{"formula": "Co2AlSi2", "sg": "P-3m1", "case": "+1% biaxial strain in the (0001) plane", "xc": "DFT-LDA", "density of states within about 0.2 eV of the Fermi level [states/eV per atom]": 0.296, "energy relative to the unstrained cell [meV/atom]": 2.801, "mean in-plane stress, positive in tension [GPa]": 3.812}
{"formula": "Ga2NAs", "sg": "P3m1", "case": "+1% biaxial strain in the (0001) plane", "xc": "HISS", "density of states within about 0.2 eV of the Fermi level [states/eV per atom]": 0.064, "energy relative to the unstrained cell [meV/atom]": 2.404, "mean in-plane stress, positive in tension [GPa]": 2.336}
{"formula": "TaW5", "sg": "Cmmm", "case": "-1.2% uniaxial strain along [001]", "xc": "HISS", "density of states within about 0.2 eV of the Fermi level [states/eV per atom]": 0.212, "energy relative to the unstrained cell [meV/atom]": 2.838, "uniaxial stress, positive in tension [GPa]": -4.787}
{"formula": "L12 TaRh3", "case": "+2.4% uniaxial strain along [001], other dimensions held", "xc": "HISS+SOC", "density of states within about 0.2 eV of the Fermi level [states/eV per atom]": 0.301, "mean Fermi velocity [10⁵ m/s]": 7.216, "energy relative to the unstrained cell [meV/atom]": 11.70, "uniaxial stress, positive in tension [GPa]": 11.00}